Calculated properties

dry ice (carbon dioxide)
functional: r²SCAN
D$_{calc}$: 1.68 g/cm3
signed distance to the hull of all other phases (positive above): -208 meV atom⁻¹
E$_{coh}$: 5.80 eV/atom
experimental value: density 1.56 g/cm³ (solid, solid)

ZrSi (I41/amd)
functional: r²SCAN
shear modulus: 96 GPa
modulus of elasticity: 237 GPa

Nb15TcC16 (Im-3m)
functional: r²SCAN
D$_{calc}$: 7.82 g/cm3
signed distance to the hull of all other phases (positive above): 49 meV atom⁻¹
E$_{coh}$: 7.58 eV/atom
DOS at the Fermi level: 0.34 per eV per atom

Pb2Hf2Ge11O30 (P-31m)
functional: HSE06
theoretical E$_{g}$^SOC: 2.58 eV

AgNi$_{2}$Mg$_{3}$La$_{3}$ (P$\bar{6}$2m, hexagonal), (11$\bar{2}$0)-oriented surface, alternative termination, non-spin-polarized
functional: PBEsol
E$_{surf}$: 0.97 J/m^2

minium (red lead)
functional: HSE06
E$_{f}$: -0.96 eV/atom
experimental value: formation enthalpy -171.7 kcal/mol (red lead, 298 K)

ordered Sr$_{0.5}$Ca$_{0.5}$O (P4/mmm, tetragonal), (110)-oriented surface
functional: r²SCAN
ionization potential (IP): 3.77 eV

lead selenide (Cmcm, orthorhombic)
functional: HSE06
theoretical smallest direct band-gap energy E$_{g}$,dir: 1.22 eV
experimental value: PbSe (rocksalt, Fm-3m): smallest direct gap 0.29 eV (300 K)

Cs2Sc9Te12 (P-31m)
functional: r²SCAN
D$_{calc}$: 4.94 g/cm3
signed distance to the hull of all other phases (positive above): 4 meV atom⁻¹
E$_{coh}$: 4.25 eV/atom
DOS at the Fermi level: 0.23 per eV per atom

CsCu2VS4 (Ama2)
functional: r²SCAN+rVV10
D$_{calc}$: 3.91 g/cm3
signed distance to the hull of all other phases (positive above): -27 meV atom⁻¹
E$_{coh}$: 4.29 eV/atom

CoFeB$_{8}$ (P$\bar{4}$m2, tetragonal), (110)-oriented surface
functional: r²SCAN
vacuum work function: 4.94 eV

thallium niobate (P4mm, tetragonal)
functional: r²SCAN
E$_{f}$: -2.30 eV/atom

CoIrPd8 (Cmmm)
functional: r²SCAN
shear modulus: 68 GPa
modulus of elasticity: 183 GPa

Sm3BCN4 (Imm2), (100) surface
functional: r²SCAN
E$_{surf}$: 1.62 J/m^2

HfBa$_{4}$N$_{4}$ (P$\bar{1}$, triclinic)
functional: r²SCAN
D$_{calc}$: 6.46 g/cm3
signed distance to the hull of all other phases (positive above): 17 meV atom⁻¹
E$_{coh}$: 4.78 eV/atom

Al$_{5}$As$_{3}$S$_{3}$ (Pmc2$_{1}$, orthorhombic), $\mathrm{Ge_{As}}$ defect
functional: r²SCAN+rVV10, against HSE06's band edges
acceptor CTL w.r.t. VBM: 0.92 eV
deepest defect transition level, from the nearer of the VBM and CBM: 0.92 eV
E$_{peak}$ of the acceptor emission: 1.99 eV
classical carrier capture barrier ΔE$_{b}$: 3.48 eV

LiGeSi$_{3}$As$_{4}$ (Pbam, orthorhombic)
functional: r²SCAN+rVV10
E$_{f}$: -0.19 eV/atom

Ca3Ga2Te2O12 (I-42d)
functional: r²SCAN
D$_{calc}$: 4.89 g/cm3
signed distance to the hull of all other phases (positive above): 39 meV atom⁻¹
E$_{coh}$: 4.80 eV/atom

TlIn3O3(OH)5F (Pmn21)
functional: HSE06+D3
magnetic moment: 0.00 μB per atom

Sc3GeS2 (P6322)
functional: r²SCAN
E$_{f}$: -1.72 eV/atom

Cd$_{5}$HgTe$_{6}$ (P31m, trigonal)
functional: r²SCAN+rVV10
magnetic moment: 0.00 μB per atom

ZrHf$_{2}$O$_{6}$ (P4$_{2}$/nmc, tetragonal)
functional: HSE06
remark: without LO-TO splitting
highest Γ-point phonon frequency: 674 1/cm

SnTh$_{4}$Y$_{2}$Se$_{12}$ (P$\bar{1}$, triclinic)
functional: r²SCAN+rVV10
E$_{f}$: -1.85 eV/atom

Al$_{2}$SiO$_{5}$ (C2/c, monoclinic), (10$\bar{1}$)-oriented surface
functional: r²SCAN
E$_{surf}$: 1.55 J/m^2

Hg$_{2}$CuPt$_{2}$ (Cmmm, orthorhombic)
functional: LDA
D$_{calc}$: 17.58 g/cm3
DOS at the Fermi level: 0.35 per eV per atom

Nb$_{6}$Ti$_{3}$Zr$_{6}$NaN$_{12}$S$_{6}$ (P$\bar{6}$2m, hexagonal)
functional: r²SCAN
volume: 13.9 Å^3/atom

orthorhombic dimanganese boride, (013)-oriented surface
functional: RPBE
remark: on (013), next to Mn
activation barrier E$_{a}$ for N$_{2}$(ads) dissociation calculated with the RPBE functional: 0.71 eV
activation barrier E$_{a}$ for dissociating gaseous N$_{2}$ on the surface, calculated with the RPBE functional: 0.33 eV
RPBE dissociative adsorption energy of N$_{2}$ (adjacent fragments): -0.79 eV
RPBE transition-state energy for N$_{2}$ dissociation: 0.33 eV

CdSiN$_{2}$ (Pna2$_{1}$, orthorhombic), (100)-oriented surface
functional: r²SCAN
E$_{surf}$: 1.72 J/m^2

Ga$_{12}$Cd$_{11}$Ag$_{12}$EuTe$_{36}$ (Cm, monoclinic)
functional: HSE06
theoretical energy band gap: 0.75 eV

ZnGe$_{2}$I$_{6}$ (Pm, monoclinic)
functional: r²SCAN
D$_{calc}$: 4.55 g/cm3
signed distance to the hull of all other phases (positive above): 8 meV atom⁻¹
E$_{coh}$: 2.29 eV/atom

In$_{2}$Mg$_{13}$PbAg$_{4}$Te$_{20}$ (I$\bar{4}$, tetragonal), temperature: 300
functional: Boltzmann equation in PET-MAD, on a structure that the potential relaxed and DFT didn't
wave-like tunneling fraction of κ$_{L}$ at room temperature from the Boltzmann transport equation with a machine learning potential: 8.56 %
fractional four-phonon scattering rate Γ$_{4}$/Γ$_{tot}$ of heat-carrying phonons at room temperature from the Boltzmann transport equation (BTE) using an ML interatomic potential: 19.4 %
Λ at κ$_{cum}$/κ$_{L}$ = 0.5 (MLP-based phonon BTE, 300 K): 124.7 nm
lattice thermal conductivity along the a axis at room temperature from the Boltzmann transport equation with a machine learning interatomic potential: 1.95 W/(m·K)
lattice thermal conductivity along the b axis at room temperature from the Boltzmann transport equation with a machine-learning potential: 1.95 W/(m·K)
lattice thermal conductivity along [001] at room temperature obtained by solving the BTE with MLIP force constants: 1.87 W/(m·K)

Sc$_{8}$CaSiS$_{10}$ (P1, triclinic), compare: mixture
functional: BEEF-vdW
BEEF-vdW formation energy: -1.854 eV/atom
BEEF-vdW ensemble standard deviation of the formation energy: 0.164 eV/atom
ensemble uncertainty of the reaction energy for formation from the competing phases: 19 meV atom⁻¹
fraction of the ensemble in which it is lower in energy than the mixture of competing phases: 2 %